amorphous InGaZnO4 of low density (5.53 g/cm³), O atom (bonded to 2 Ga and 1 Zn at 1.89 to 1.97 Å), defect-free, quenched sample 7 by r2SCAN with semicore states (remark: such values missed their lab check; a learned potential made the glass) → ¹⁷O C_Q 5.08 MHz